Simulation summary

Formula; Symmetry; Method; Remark; Mixing enthalpy with respect to R3m LaTlSeTe and R3m LaTlSTe [meV atom⁻¹]
La3Tl3Se2STe3; Cm; rVV10; doubtful: it includes the strain energy of another functional's geometry; 0.448